{"formula": "a-In–Ga–Zn–O with cation ratio In:Ga:Zn = 2:1:1", "case": "O atom (bonded to 2 In and 1 Zn; 3.95 Å from the defect) at an O vacancy with one H 3.7 Å away (charge -1; as H on metal; the missing O was bonded to 1 In, 1 Ga and 1 Zn; the metals nearest to the vacant site are In at 2.2 Å, In at 2.6 Å, Ga at 3.3 Å, Zn at 3.6 Å and Ga at 3.8 Å)", "xc": "LAK on r2SCAN geometries", "remark": "such values missed their lab check; a learned potential made the glass; it may ionize in a larger cell; metals trap two of the electrons, and in HSE06 such forms are almost never as stable as charge +1; includes a lasting rearrangement of the glass", "quadrupole coupling C_Q of ¹⁷O [MHz]": 4.69}